Within r2SCAN + spin-orbit coupling, trigonal Hg2PbFr3F9 [P-3m1] is found to have a SOC-induced valence-band spin splitting of 0.00 meV, a valence-band linear Rashba/Dresselhaus spin-splitting coefficient of 0.00 eV Å, a CB spin splitting of 0.00 meV and a linear spin-splitting coefficient of the conduction band of 0.00 eV Å.
Within r²SCAN, MoNi [Cmcm] is found to have a Drude plasma frequency of 5.73 eV, a root-mean-square Fermi velocity of 4.53 ×10⁵ m/s, a product of resistivity and mean free path of 7.62 ×10⁻¹⁶ Ω m², a minimum plasma energy ħω_p of 3.89 eV, an ωp,max of 6.80 eV and an electrical resistivity times electron mean free path (ρ·λ) for transport along the best axis of 5.56 ×10⁻¹⁶ Ω m².
orthorhombic Ga3Ni4Y2 [Cmce] was studied in r²SCAN, where its average volume per atom equals 15.5 Å3/atom.
Within HSE, tetragonal Ca5PoSe4 [I4/m] is found to have a calculated minimum vertical gap between the valence and conduction bands of 3.15 eV, a calculated band gap including spin-orbit coupling of 2.26 eV and a calculated minimum direct band gap with spin-orbit coupling of 2.67 eV.
Within r²SCAN, orthorhombic RhNi2S4 [Imma] is found to have a rhodium electric field gradient (Vzz) of -4.36 ×10²¹ V/m² and a rhodium electric field gradient (EFG) asymmetry parameter of 0.07.
Within r²SCAN, orthorhombic RhNiMg4La2 [Amm2] is found to have a C44 of 9.6 GPa, a C55 of 33.7 GPa and a C66 of 49.5 GPa.
Tl3MnCl7 [P4/mbm] was studied in r2SCAN+U+rVV10, where its average volume per atom equals 26.6 Å3/atom.
Within r²SCAN, tetragonal AlGaZnSe4 [I-4] is found to have a VB1–VB2 splitting of 0.00 eV.
Pr4Mg7Ge6 [C2/m] was studied in r²SCAN, where its Pr 5d projected DOS at the Fermi level (states/eV per Pr atom) equals 1.14, its Ge 4s projected DOS at the Fermi level (states/eV per Ge atom) equals 0.016 and its Ge 4p projected DOS at the Fermi level (states/eV per Ge atom) equals 0.21.
The 119Sn Mössbauer effect in tetragonal SnAl2Y2 [P4/mbm] was studied in r²SCAN, where its isomeric shift of Sn referred to CaSnO3 or SnO2 equals 1.73 mm/s, its electric quadrupole splitting at the tin nucleus equals 0.73 mm/s, its tin electric field gradient (Vzz) equals -8.83 ×10²¹ V/m² and its tin electric field gradient (EFG) asymmetry parameter equals 0.00.
Sc(NH3)Br3 [P-1] was studied in r2SCAN+rVV10, where its B/G ratio equals 2.38, its longitudinal sound velocity equals 2.60 km/s, its shear wave velocity equals 1.35 km/s, its average sound velocity equals 1.51 km/s, its Debye temperature equals 169 K and its κL,min equals 0.41 W/mK.
Within r²SCAN, KCoUN3 [P21/m] is found to have a Co-projected spin moment magnitude from a calculation with spin-orbit coupling of 1.59 Bohr magnetons.
Within r²SCAN, trigonal Fe8Mo3W [P3m1] is found to have a tungsten electric field gradient (Vzz) of -1.95 ×10²¹ V/m² and a tungsten electric field gradient (EFG) asymmetry parameter of 0.00.
Within r²SCAN, hexagonal Ga2Co3Nd [P6/mmm] is found to have a total magnetic moment without the 4f contribution of 0.00 μB per formula unit.
orthorhombic Pt2RhW [Pmmn] was studied in r²SCAN, where its density of electronic states at εF equals 0.66 per eV per atom.
orthorhombic Pt3Pd3Rh2 [Pmmm] was studied in r²SCAN, where its Rh-projected spin moment magnitude from a calculation with spin-orbit coupling equals 0.57 Bohr magnetons, its Pd-projected spin moment magnitude from a calculation with spin-orbit coupling equals 0.28 Bohr magnetons, its Pt-projected spin moment magnitude from a calculation with spin-orbit coupling equals 0.22 Bohr magnetons and its net μ_spin (SOC) equals 2.54 μB per formula unit.